## the transition state of the gas-phase protolysis SiBr4 + (CH3)2NNH2 → SiBr3NHN(CH3)2 + HBr, singlet path
ωB97X-D3(BJ) results
r_H–Br (forming bond): 2.02 Å
Mayer bond index for the forming H-Br bond: 0.31